Simulation summary

TiN/o-Hf0.5Zr0.5O2/TiN stack in short circuit ((001)-oriented Pca2_1 film, Ti-terminated (111) electrodes), monodomain ordered-alloy film 8 cation layers thick, rock-salt TiN strained into registry with it, atomically sharp interfaces, cubic fluorite taken as zero polarization, F added to the top interface at 1/2 per outermost cation, P_up state (toward the top electrode)
functional: spin-polarized r2SCAN+rVV10 on geometries relaxed without spin
remark: the same calculation in HSE06 missed its lab check; sensitive to spin
n-type SBH (polarization away from the interface): 0.89 eV
electron Schottky barrier height with polarization pointing toward the interface: 0.75 eV
Schottky barrier for holes Φ_Bp (P away from the contact): 3.73 eV
p-type Schottky barrier with polarisation pointing towards the interface: 3.87 eV